At the HSE06 level, Mg₂SbN₃ [No. 12] shows a computed E_gap of 3.46 eV.
At the r²SCAN+U level, MgNi4O8 [R-3m] shows a maximum local moment m_max of 1.70 μB, a μ0M of 0.00 T and an energy by which FM order is favored over the best competing order of -5 meV per magnetic atom.